DFT results

CH₃CH₂OH* → CH₃CH₂O* + H* on Rh(111) already carrying 3.0 × 10¹⁴ CH₂CHCH₂/cm², 1.01 nm² of surface per periodic cell by rev-vdW-DF2 => O-H bond length in the transition state (breaking bond) 1.48 angstrom, magnitude of the imaginary frequency at the transition state in the rigid-slab approximation 918 cm-1, transition-state net Bader charge of the adsorbate -0.34 e, ZPE correction to E_a,fwd -0.21 eV